We ran optB86b-vdW on joséite-B (Bi₄STe₂) and found that its total magnetic moment per atom is 0.00 μB/atom.
When O₄Pb₃Zn [P4̄3n] is calculated with HSE06 with spin-orbit coupling, the energy gap E_g from HSE06 with spin-orbit interaction is 0.00 eV, the E_inv (HSE06, negative for inverted bands) is -0.09 eV and the topological bandgap E_g,topo (HSE06) is 0.00 eV.